Simulation summary

## triclinic C4H8N2O2Se (space group No. 2), -1% isotropic strain within the (010) plane
rVV10 results
remark: doubtful
electron effective mass: 3.70 electron masses

## monoclinic AuZnPd2Pt4Mg8 (space group No. 10)
r²SCAN results
density: 9.447 g/cm³
mean distance to the nearest neighbour: 2.716 Å
lattice constant a: 7.796 Å
lattice constant b: 4.460 Å
lattice constant c: 7.798 Å
β of the conventional cell: 109.9 °

## tetragonal CuTa5 (space group No. 123)
HSE results
density of states within about 0.2 eV of the Fermi level: 0.881 states/eV per atom

## tetragonal RuNiLaGe2 (space group No. 119)
r²SCAN results
lowest optical phonon at the zone centre (negative if imaginary): 119.7 cm⁻¹